Calculations on the Σ = 5 (210) symmetric tilt boundary about [001] in fcc copper decorated with substitutional sulfur (1 S/(0.14 nm² GB), tension ⊥ GB, T = 0 K, fixed lateral cell, 30-site bicrystal, min. width 3.6 Å, GB–GB distance 12 Å, ε vs. clean bicrystal length, tension > 0) with GGA-PBEsol (remark: not fully relaxed; a rearranged structure's, as it has already given way in part) yield a normal stress (at 9% strain) of 4.7 GPa, a normal stress (at 18.75% strain) of 8.5 GPa, a normal stress (at 19.5% strain) of 7.7 GPa and a normal stress (at 21% strain) of 7.3 GPa.